Crystal, Space group, System, Functional, Remark, Result
Ga_As near the Al2O3/cation-terminated In0.5Ga0.5As(001) interface, -, "interface 1, upper (001) surface of In0.5Ga0.5As, cation-terminated, adjoining Al2O3: site 5.0 Å within In0.5Ga0.5As, bonded to 2 Ga + 2 In", HSE06 hybrid DFT, one site in one model; this method missed its lab check, effective correlation energy U_eff at charge state -1 0.33 eV
reaction Al(CH3CH(CH2)CH3)(acac)* → Al(acac)* + CH3CH(CH2)CH3* on Al/Cu-terminated η2-CuAl(001) (axes b < c < a), -, acac: acetylacetonate, RPBE//rev-vdW-DF2, this method puts whole depositions too far uphill, ΔE of reaction with adsorbates at infinite separation 0.61 eV
gaseous YEt2(OH), -, name: diethyl(hydroxo)yttrium, binary-encounter-Bethe (BEB) theory on Hartree-Fock orbitals with an ωB97M-V threshold, not checked against measurements, total electron-impact ionization cross section at 8 eV 0.0326 Å²; total electron-impact ionization cross section at 10 eV 0.733 Å²; total electron-impact ionization cross section at 12 eV 1.56 Å²; total electron-impact ionization cross section at 15 eV 3.33 Å²; total electron-impact ionization cross section at 20 eV 7.14 Å²; total electron-impact ionization cross section at 30 eV 12.5 Å²
"bare, unpassivated (110) GaAs", -, "surface As atom (bonded to 3 Ga, and to Hf of the adsorbate; 0.1 Å below the adsorbate-free surface's top heavy atom) beside intact adsorbed Hf(NMe2)4, coverage = 0.74/nm2", r2SCAN on r2SCAN+rVV10 geometries, -, net Bader charge of the arsenic atom in the ground state -0.93 e; Bader charge of As with the core hole (hole charge included) -0.89 e
a-InGaZnO (In:Ga:Zn = 2:1:3), -, "O atom (bonded to 2 In, 1 Ga and 1 Zn; 3.12 Å from the defect) at interstitial H (charge -1; as a hydroxyl; nearest metals Zn at 2.3 Å, Zn at 2.4 Å, Zn at 2.5 Å, Zn at 2.6 Å and In at 2.8 Å)", r2SCAN meta-GGA, "not checked against measurements; a learned potential made the glass; metals trap two of the electrons, and in HSE06 such forms are almost never as stable as charge +1; includes a lasting rearrangement of the glass; without the cell's charged background, about 0.2 eV higher per unit of positive charge; with the core hole its sign may differ", initial-state ΔBE(O 1s) vs. the O mean in the defect-free film 0.41 eV; initial-state oxygen 1s core-electron binding energy minus that of the same atom without the defect 0.36 eV
"ZrO2:Nd (Pca2₁, 6.25% cation-site substitution, 1.56% of O sites vacant for charge balance)", -, "(111) layer strained biaxially by -2%, random alloy modelled by a single Zr30Nd2O63 SQS, no domain walls, long axis as 1 and polarization direction as 3, fluorite taken as the nonpolar reference", r2SCAN+rVV10, not checked against measurements, e31 -0.82 C/m2; e32 -2.08 C/m2; e15 0.10 C/m2; e24 0.73 C/m2
gaseous Pd(OH)(dmap)⁻, -, "doublet, anion of: (1-dimethylamino-2-propoxo)(hydroxo)palladium", ωB97X-D3(BJ), -, minimum Pd–O distance between central atom and ligand 2.069 Å; maximum Pd–O distance (central atom to ligand) 2.090 Å; r(Pd-N) 2.303 Å; smallest angle subtended at palladium by its nitrogen and oxygen neighbours 82 degrees; maximum N-Pd-O angle 94 degrees; O–Pd–O angle 175 degrees
intermediate in the gas-phase ligand metathesis IrH3F3 + SiH4 → IrH4F2 + SiH3F, -, "quartet, whose only reacting bonds are the old Ir-F and the new Si-F", PBE0-D3(BJ)//ωB97X-D3(BJ), "not checked against measurements; a species has a lower, rearranged form; strong spin-orbit coupling is left out; a species is a high-lying quartet, not what would really form", "H(298 K) − ΣH(free reactants, 298 K) -56.3 kJ/mol"
α-Al2O3, R-3c, "Zn atom occupying an Al lattice site next to an Y atom occupying an Al lattice site, charge 0, spin 1/2, about C1 symmetry, nucleus: O with 4 Al at 1.86 to 2.00 Å, 2.48 Å from the atom with the most spin", HSE06 hybrid DFT, "the sign means little, as η is near 1", electric quadrupole interaction constant eQV_zz/h of O-17 1.33 MHz; EFG asymmetry parameter η 0.98
reaction Co(Me-amd)2* → Co(Me-amd)* + Me-amd* on Co/Si-terminated CoSi2(110), -, "Me-amd: N,N'-dimethylacetamidinate", RPBE//rev-vdW-DF2, this method puts whole depositions too far uphill, ΔE of reaction with adsorbates at infinite separation -3.14 eV
splitting of an adsorbed CH2C(C)C(C)CH2 molecule into 2 CH2CC adspecies on Al/Ru-terminated RuAl(110), -, -, rev-vdW-DF2, not checked against measurements, ΔE of reaction with adsorbates at infinite separation 0.53 eV
Σ3 (111)[1-10] symmetric tilt grain-boundary diffusion of interstitial F in CsCl-type IrAl, -, -, GGA-PBEsol, not checked against measurements; some host atoms leave their sites in the lowest form, segregation energy relative to the same defect in bulk IrAl (negative = favourable) -3.47 eV
IrSi, Pnma, "vacancy-mediated Ti diffusion, substitutional on the Ir site, paired with an Ir vacancy, b < a < c setting", PBEsol on r2SCAN geometries, not checked against measurements; an upper bound; activation energies built on it missed their lab check, "Em along [010] 3.31 eV; upper bound on the migration barrier within the (001) plane 3.38 eV; Em (3D), upper bound 3.81 eV; highest saddle-point energy for solute jumps, relative to the most stable solute–vacancy pair 2.84 eV"
H-terminated Ge(110) (one H per surface Ge atom), -, "etch step (*Ge)(*GeH)2Ge• + PF5(g) → (*Ge)(*GeH)2GeF + PF4(g) (the dangling bond taking F from PF5), 1.36 nm² slab model", r2SCAN+rVV10, "its k-points omit Γ, so the gap may be too wide", "lowest unoccupied eigenvalue of the reacted slab, referenced to the vacuum level, with no gas-phase products present -3.05 eV"
α-quartz SiO2(10-10) with 7.6 vicinal ≡Si-OH per nm², -, "Ga atom (bonded to 3 C, and to O of the surface) of intact adsorbed GaMe3, coverage = 0.76/nm2", r2SCAN+rVV10, -, shortest Ga–C bond length 1.97 Å; longest Ga–C bond length 1.98 Å; adsorbate–surface Ga–O bond length 2.18 Å; height z (z = 0 at the top heavy atom of the adsorbate-free surface) 2.1 Å
AlN, -, "interstitial H atom next to a Ca atom occupying an Al lattice site, charge +1, spin 1/2, about C1 symmetry, nucleus: Al with 4 N at 1.86 to 1.90 Å, 1.9 Å from the atom with the most spin", r2SCAN on HSE06 geometries, the isotropic part lacks core polarization, ²⁷Al isotropic hyperfine coupling constant -26.7 MHz; ²⁷Al anisotropic hyperfine constant b (A∥ = a + 2b) 0.61 MHz
CMo2, Pbcn, Ta atom occupying a Mo lattice site, RPBE on r2SCAN geometries, not checked against measurements, "defect formation energy of dissolved Ta, chemical potentials fixed by bulk Ta and bulk Mo -0.76 eV"
Zn2SiO4 glass, -, "reaction Zn-O + HF → Zn-F + H-O of one molecule with one Zn-O bond, at one representative 1.95 Å Zn–O bond, attacked Zn coordinated by 4 O, leaving O by 1 Si and 2 Zn at 109° and 135° to that bond", r2SCAN+rVV10, a learned potential made the glass; other bonds change too; the attacked bond doesn't fully break, zero-point energy correction to the reaction energy (relative to the free gas and the empty glass) 0.11 eV
rutile O2Ti, P4_2/mnm, "Ir atom occupying a Ti lattice site, charge +2, spin 3/2, about D2h symmetry, nucleus: O with 3 Ti at 1.95 to 1.97 Å, 3.54 Å from the atom with the most spin, mean of 4 alike", DD-PBE0 on HSE06 geometries, -, "isotropic hyperfine parameter a for ¹⁷O -0.78 MHz; axial component of the ¹⁷O hyperfine tensor, (A∥ − A_iso)/2 0.40 MHz; electric quadrupole interaction constant eQV_zz/h of O-17 1.55 MHz; spin density integrated over the atom's Voronoi cell 0.012 electrons"
SiHBr2(ads) → SiBr2(ads) + H(ads) on hexagonal MoSi2(10-11) (Si termination), -, -, RPBE//rev-vdW-DF2, not checked against measurements; the surface itself rearranges; a bond is so stretched that an adsorbate may be little more than its pieces, ΔE of reaction with adsorbates at infinite separation -0.62 eV
amorphous ternary oxide containing indium and zinc in a mole ratio of 1 to 2, -, "O atom (bonded to 2 In and 2 Zn; to 1 In and 3 Zn without the defect; 2.72 Å from the defect) at an O vacancy with one H 3.9 Å away (charge -1; as H on metal; the missing O was bonded to 1 In and 3 Zn; the metals nearest to the vacant site are In at 1.7 Å, Zn at 1.8 Å, In at 2.4 Å, In at 2.5 Å and Zn at 3.2 Å)", HSE06 on r2SCAN geometries, "such values missed their lab check; a learned potential made the glass; it may ionize in a larger cell; metals trap two of the electrons, and in HSE06 such forms are almost never as stable as charge +1; includes a lasting rearrangement of the glass; the sign means little, as η is near 1", ¹⁷O quadrupole coupling C_Q (eQV_zz/h) 2.23 MHz
step Al(CH3)(ad) + H(ad) → CH4(ad) + Al(ad) on the Rh (100) facet, -, -, optB88-vdW//rev-vdW-DF2, the same calculation in rev-vdW-DF2 missed its lab check, energy barrier measured from the isolated adsorbed reactants 1.46 eV
monoclinic HfO2, P2_1/c, "Nb atom occupying a Hf lattice site next to a La atom occupying a Hf lattice site, charge +1, spin 1/2, about C1 symmetry, nucleus: Nb with 7 O at 1.87 to 2.27 Å, part of the defect, 4.62 Å from the atom with the most spin", DD-PBE0 on HSE06 geometries, transition-metal guests' couplings missed their lab check, ⁹³Nb isotropic hyperfine coupling constant -0.12 MHz; dipolar ⁹³Nb hyperfine coupling T (A∥ = A_iso + 2T) 0.20 MHz
Nb(CH3)3Cl2···O pre-reaction complex for gas-phase abstraction leading to Nb(CH2)(CH3)2Cl2 + OH, -, spin multiplicity 3, ωB97M-V//ωB97X-D3(BJ), not checked against measurements, "H(298 K) − ΣH(free reactants, 298 K) -294.8 kJ/mol"
near-interface N_O in an a-HfO2/a-InGaZn4O7 stack, -, "2.9 Å from interface 2 in a-InGaZn4O7, coordinated by 1 Ga and 3 Zn", HSE06 hybrid DFT, one site in one model; one charge is only metastable; the glass itself may hold the carrier; includes a wider rearrangement of the stack; not converged with the cell's size; its depth differs with its charge; this method missed its lab check, (+3/+2) charge transition level above the VBM of amorphous InGaZn4O7 2.59 eV; depth of the (+3/+2) defect level below the conduction band edge of amorphous InGaZn4O7 -0.11 eV; (+3/+2) charge transition level above the VBM of amorphous HfO2 2.61 eV; depth of the (+3/+2) defect level below the conduction band edge of amorphous HfO2 2.94 eV
CdTe, F-43m, "Na substituting for Cd at the Cd core of a 30° Shockley partial, Burgers vector 1/6⟨112⟩, line along ⟨110⟩, glide plane (111), core structure: glide set, unreconstructed, one defect per 18.5 Å of line", r2SCAN meta-GGA, "this method missed its lab check in Si; includes the potential of a charged line, which depends on the cell", binding energy to the dislocation in charge state -1 (positive = attractive) 0.69 eV
cubic O3Y2, Ia-3, "Zr atom occupying an Y lattice site next to a F atom occupying an O lattice site, most favourable atomic arrangement for each defect charge", r2SCAN meta-GGA, the supercell may bias an open shell's anisotropy; not checked against measurements, "lowest diagonal component of the elastic dipole tensor in its principal axes, for charge state -1 and a Fermi level at the valence band edge (positive if it swells the crystal) 0.4 eV; second-largest principal value of the elastic dipole tensor Pij at q = -1 with the Fermi level at the valence band edge (positive sign for expansion) 2.8 eV; most positive principal value of the elastic dipole tensor for charge state -1, Fermi level pinned at the VBM (positive for an expansive defect) 6.8 eV"
Ge DB with Ge_2O backbonding near the GeO2/Ge(001) interface, -, "0.9 Å into the Ge from interface 1, total charge 0, reaction: Ge• + HF → Ge-F + H", r2SCAN+rVV10, one path at one site in one model; an end point may not be fully relaxed; the path dips below its start; the path dips below its end; not checked against measurements, reaction energy 1.40 eV
amorphous Al2O3 between Pt(111) electrodes, -, O atom (bonded to 3 Al at 1.83 to 1.91 Å; 4.1 Å into the amorphous Al2O3 from the electrode's outer plane) in a stack, LAK ΔSCF on r2SCAN geometries, atoms' shifts narrowly missed their lab check; one small model of the interface; the oxide's binding energies are probably too high, "O 1s XPS peak position in binding energy (EF = 0, calibrated to one measured peak) 529.91 eV"
"elementary step SiH3Cl* → SiH2Cl* + H* on NiSi(111) (Ni/Si termination, Cl precoverage 6.9 nm⁻²)", -, lateral cell area: 1.16 nm², harmonic transition-state theory on rev-vdW-DF2, this method missed its lab check on clean surfaces' barriers; any barrier to entering the layer is left out, "common logarithm of the reaction probability per surface collision from the gas phase at 300 °C, layer blocking not included -5.9"
RuSi, Pm-3m, "vacancy-mediated Ni diffusion, on the Ru sublattice, in a pair with one Ru vacancy", r2SCAN meta-GGA, -, Bader atomic charge of nickel in the transition-state configuration -0.36 e; μ(Ni) at the transition state 0 Bohr magnetons; relaxation volume at the saddle point 0.3 Å³; shortest Ni-Si interatomic distance at the saddle point 2.39 Å; shortest Ni-Ru interatomic distance at the saddle point 2.77 Å
Zr/Cu(111) (single adatom), -, -, r2SCAN+rVV10, functionals disagree on its spin, "shortest distance to an Cu atom at the transition state of the lowest-barrier hop 2.50 Å; Δz from the clean surface's topmost atom, at the saddle point of the hop with the lowest activation energy 1.95 Å; QTAIM (Bader) charge at the saddle point of the lowest-barrier hop 1.06 e; magnitude of the adatom's Hirshfeld spin moment at the transition state of the lowest-barrier hop 1.36 Bohr magnetons"